[rMS-RPBEl] cubic Ir7Ga [Fm-3m, no. 225]: volume = 14.0 Å³/atom
[HSE] rhombohedral MgScS2 [R-3m, no. 166] (remark: without LO-TO splitting): highest-frequency Γ mode without LO–TO splitting = 314 cm^-1
[GGA-PBEsol] orthorhombic ZnGaSnBi3 [Imm2, no. 44]: enthalpy of formation = 0.11 eV atom⁻¹
[MGGAC] tetragonal TiW2Mn [P4/nmm, no. 129], +1.2% (001) biaxial strain: density of states within about 0.2 eV of the Fermi energy = 0.514 states/eV per atom
[r2SCAN+rVV10] orthorhombic Fe4PtPdNi2 [Cmmm, no. 65], under 10 GPa pressure: calculated E_g = 0.00 eV
[mBEEF] tetragonal ZrIrGa5 [P4/mmm, no. 123]: density of states within about 0.2 eV of the Fermi energy = 0.347 states/eV per atom
[PET-OMat-S (machine-learned potential)] Fe2Pt2Ni7 [C2/m]: arithmetic mean of the Voigt and Reuss shear moduli = 77.44 GPa, E_VRH = 205.3 GPa, polycrystalline Poisson's ratio ν (Hill average) = 0.325, polycrystalline longitudinal sound velocity = 5.091 km s⁻¹, aggregate shear-wave velocity V_S = 2.590 km s⁻¹, elastic-constant Debye temperature T_D = 378.1 K
[optPBE-vdW] hexagonal WMo2S4Se2 [P-6m2, no. 187]: calculated minimum direct band gap = 0.694 eV
[HISS] orthorhombic Zr3Ni4Ge2Si2 [Immm, no. 71], +3% (010) biaxial strain: density of states within about 0.4 eV of the Fermi energy = 0.267 states/eV per atom, strain-induced change in total energy = 26.95 meV atom⁻¹, avg. in-plane stress (+ = tension) = 9.433 GPa
[SCAN] Li2PbF6 [P321] (remark: doubtful: it includes the strain energy of another functional's geometry): enthalpy of formation = -2.58 eV atom⁻¹
[r²SCAN] La2Cu2Au3 [C2/m], at 1 GPa: volume = 20.7 Å³/atom
[rSCAN] Mg4PbP2As2 [P4/mmm]: enthalpy of formation = -0.35 eV atom⁻¹